First-principles data

At the r2SCAN+rVV10 level, a-C:H (65 at.% C and 35 at.% H, 1.858 g/cc) (remark: a learned potential made the glass) shows a pressure of 4.2 GPa.

At the r2SCAN+rVV10 level, a-BC:H (15 at.% B, 61 at.% C and 24 at.% H, 2.814 g/cc) (remark: a learned potential made the glass; the glass is under strong stress) shows a pressure of 31.1 GPa.

According to r2SCAN+rVV10, a-B:H (59 at.% B and 41 at.% H, 1.820 g/cc) (remark: a learned potential made the glass; the glass is under strong stress) has a pressure of 13.7 GPa.

At the r2SCAN+rVV10 level, a-BC:H (5 at.% B, 80 at.% C and 15 at.% H, 1.950 g/cc) (remark: a learned potential made the glass) shows a pressure of 0.7 GPa.

At the r2SCAN+rVV10 level, amorphous C58H32B10 at 2.536 g/cm³ (remark: a learned potential made the glass; the glass is under strong stress) shows a pressure of 23.1 GPa.

According to r2SCAN+rVV10, a-Si:H (88 at.% Si and 12 at.% H, 2.167 g/cc) (remark: a learned potential made the glass) has a pressure of 0.2 GPa.

According to r2SCAN+rVV10, amorphous C54H26Si20 at 1.998 g/cm³ (remark: a learned potential made the glass) has a pressure of 0.1 GPa.

At the r2SCAN+rVV10 level, a-SiN:H (48 at.% Si, 47 at.% N and 5 at.% H, 2.860 g/cc) (remark: a learned potential made the glass) shows a pressure of -0.7 GPa.

At the r2SCAN+rVV10 level, a-SiB0.667 (2.215 g/cc) (remark: a learned potential made the glass) shows a pressure of -4.5 GPa.

According to r2SCAN+rVV10, a-SiN0.587 (2.482 g/cc) (remark: a learned potential made the glass) has a pressure of -3.9 GPa.

According to r2SCAN+rVV10, a-SiN:H (65 at.% Si, 16 at.% N and 19 at.% H, 2.004 g/cc) (remark: a learned potential made the glass) has a pressure of -2.3 GPa.

At the r2SCAN+rVV10 level, amorphous Si77H12N11 at 2.251 g/cm³ (remark: a learned potential made the glass) shows a pressure of -0.8 GPa.

According to r2SCAN+rVV10, a-SiB:H (28 at.% Si, 55 at.% B and 17 at.% H, 1.849 g/cc) (remark: a learned potential made the glass) has a pressure of -2.3 GPa.

At the r2SCAN+rVV10 level, a-BCN (atomic ratio B:C:N = 26:65:9, 2.382 g/cc) (remark: a learned potential made the glass) shows a pressure of 3.0 GPa.

At the r2SCAN+rVV10 level, a-BCN (atomic ratio B:C:N = 29:65:6, 2.743 g/cc) (remark: a learned potential made the glass) shows a pressure of 7.8 GPa.

According to r2SCAN+rVV10, a-SiB0.808C0.115 (2.485 g/cc) (remark: a learned potential made the glass) has a pressure of 0.0 GPa.

At the r2SCAN+rVV10 level, amorphous Si58N42 at 2.717 g/cm³ (remark: a learned potential made the glass) shows a pressure of -2.4 GPa.

According to r2SCAN+rVV10, a-SiC0.613 (2.280 g/cc) (remark: a learned potential made the glass) has a pressure of -6.1 GPa.

According to r2SCAN+rVV10, a-SiNOH (atomic ratio Si:N:O:H = 30:25:10:35, 2.206 g/cc) (remark: a learned potential made the glass) has a pressure of 2.5 GPa.

At the r2SCAN+rVV10 level, a-SiC:H (36 at.% Si, 29 at.% C and 35 at.% H, 2.078 g/cc) (remark: a learned potential made the glass) shows a pressure of -2.4 GPa.

According to r2SCAN+rVV10, amorphous C60H40 at 1.737 g/cm³ (remark: a learned potential made the glass) has a pressure of 4.9 GPa.

According to r2SCAN+rVV10, a-SiCN:H (27 at.% Si, 48 at.% C, 10 at.% N and 15 at.% H, 2.221 g/cc) (remark: a learned potential made the glass) has a pressure of -2.2 GPa.

According to r2SCAN+rVV10, amorphous C66Si34 at 2.610 g/cm³ (remark: a learned potential made the glass) has a pressure of -0.4 GPa.

At the r2SCAN+rVV10 level, a-SiN:H (46 at.% Si, 33 at.% N and 21 at.% H, 2.543 g/cc) (remark: a learned potential made the glass) shows a pressure of 2.1 GPa.

According to r2SCAN+rVV10, amorphous C48B42H10 at 1.727 g/cm³ (remark: a learned potential made the glass) has a pressure of -4.3 GPa.

At the r2SCAN+rVV10 level, a-SiN:H (64 at.% Si, 31 at.% N and 5 at.% H, 2.608 g/cc) (remark: a learned potential made the glass) shows a pressure of 0.7 GPa.

According to r2SCAN+rVV10, amorphous silicon (2.332 g/cc) (remark: a learned potential made the glass) has a pressure of 0.9 GPa.

At the r2SCAN+rVV10 level, a-SiCN:H (17 at.% Si, 65 at.% C, 11 at.% N and 7 at.% H, 2.891 g/cc) (remark: a learned potential made the glass; the alloy has partly unmixed) shows a pressure of 7.5 GPa.

According to r2SCAN+rVV10, a-C:H (75 at.% C and 25 at.% H, 2.478 g/cc) (remark: a learned potential made the glass) has a pressure of 8.9 GPa.

According to r2SCAN+rVV10, a-SiCN:H (8 at.% Si, 63 at.% C, 7 at.% N and 22 at.% H, 1.987 g/cc) (remark: a learned potential made the glass) has a pressure of 0.6 GPa.

According to r2SCAN+rVV10, amorphous Si65N30O5 at 2.504 g/cm³ (remark: a learned potential made the glass) has a pressure of -1.9 GPa.

At the r2SCAN+rVV10 level, a-BCN (atomic ratio B:C:N = 51:14:35, 2.341 g/cc) (remark: a learned potential made the glass) shows a pressure of -1.3 GPa.